Mo₄TcSiB₂ [No. 38] by r2SCAN meta-GGA → ρ 8.95 g cm⁻³, decomposition energy ΔEd (compound minus competing phases) 87 meV per atom, cohesive energy per atom 6.07 eV atom⁻¹, electronic DOS g(EF) 0.51 per eV per atom
ordered K₀.₅Li₀.₅C [No. 62] by r2SCAN+rVV10 → K0 34 GPa